Calculated properties

Task: estimate the r²SCAN+rVV10 + harmonic transition-state theory on rescaled r²SCAN geometries and vibrations result for interstitial F diffusion in hexagonal molybdenum phosphide (MoP) [No. 187] (along [001], where transport is fastest, 1 bar F₂ atmosphere, treated as an ideal dilute solution without compound formation) (remark: not checked against measurements).
Answer: log10 of the permeability in atoms/(m s) (100 °C) -24.9, log10 of the permeability in atoms/(m s) (400 °C) -5.5 and log10 of the permeability in atoms/(m s) (800 °C) 3.5

Task: estimate the RPBE + harmonic transition-state theory on rescaled r²SCAN geometries and vibrations result for interstitial Br diffusion in cubic palladium (Pd) [No. 225] (Br₂ atmosphere at 1 bar, treated as a dilute solid solution with no compound precipitation) (remark: not checked against measurements; run without spin, though r2SCAN would give the crystal moments; the small cell strains the interstitial, raising its energy; the small cell strains the saddle, raising its energy; the barrier differs much at the rougher settings that chose the path).
Answer: log10 of the permeability in atoms/(m s) (100 °C) -42.3, log10 of the permeability in atoms/(m s) (400 °C) -15.4 and log10 of the permeability in atoms/(m s) (800 °C) -2.9